[rev-vdW-DF2//r²SCAN+rVV10] α-cristobalite SiO2(101) with 4.9 single Si-OH groups per nm², reaction O-SiH(NMe2)2* + H → O-Si(NMe2)2* + H2 (hydrogen abstraction by a radical; following O-H* + SiH(NMe2)3 → O-SiH(NMe2)2* + HNMe2; the grafted Si is bonded to one O of the surface), slab model with a 1.63 nm² lateral cell (remark: not checked against measurements): activation barrier (from the adsorbed state) = -0.03 eV, transition-state energy (relative to the separated reactants) = -0.09 eV, reverse barrier (from the adsorbed products) = 0.64 eV, overall barrier (largest rise from any state to a later one, desorption included) = 0.05 eV
[r²SCAN+rVV10] clean silicon (001) 2×1 surface with SB steps of the rebonded type, reaction Si2H6(g) → Si2H5* + H* (dissociative adsorption) at two neighbouring rebonded atoms at a step's foot (bare Si and bare Si), slab model with a 4.73 nm² lateral cell (remark: this method missed its lab check on barriers; other bonds change too; the steps were kept buckled, though a level form with spins is lower in some methods): activation barrier (from the adsorbed state) = 0.18 eV, overall barrier (largest rise from any state to a later one) = 0.18 eV